{"formula": "InGaZnO4 (IGZO)", "sg": "No. 10", "case": "V_O-Sn_Ga pair, ordered cations, ground-state configuration in each charge state", "xc": "DD-r2SCAN", "remark": "not checked against measurements", "minimum eigenvalue of the elastic dipole tensor P(q = +1), electron chemical potential at the VBM (positive for a defect that expands the host) [eV]": -0.8, "second-largest principal value of the elastic dipole tensor Pij at q = +1 with the Fermi level at the valence band edge (positive sign for expansion) [eV]": 0.2, "largest principal value of the elastic dipole tensor in charge state +1 with the Fermi level at the VBM (positive for lattice expansion) [eV]": 10.7}
{"formula": "bare (100) surface of TiN", "case": "ordered monolayer of the thiol C4H10S (R-SH → RS* + ½ H2, R = butyl)", "xc": "r2SCAN+rVV10 on rev-vdW-DF2 geometries", "remark": "this kind of calculation missed its lab check", "packing density with the lowest energy per molecule among 3.2, 3.74 and 4.48 [molecules/nm²]": 3.20}
{"formula": "Pca2₁ HfO2 with Gd on 6.25% and Ta on 6.25% of the cation sites", "case": "zero external stress, one special quasi-random Hf28Gd2Ta2O64 cell, domain-wall-free switching with interchange of the spacer and polar layers", "xc": "DFT-r2SCAN", "remark": "the same calculation in r2SCAN+rVV10 missed its lab check; another path to the same state is lower; real films switch at far lower fields", "theoretical intrinsic coercivity from the steepest slope of the polarization-reversal path, forward [MV/cm]": 14.0, "intrinsic coercive field for backward switching, from the steepest slope of the energy path [MV/cm]": 15.4}
{"formula": "gas-phase dissociation CF2=CH⁻ → CF2 + CH⁻", "case": "parent molecule: 2,2-difluorovinyl radical", "xc": "ωB97M-V//ωB97X-D3(BJ)", "remark": "not checked against measurements", "ΔE of dissociation at 0 K [eV]": 5.53}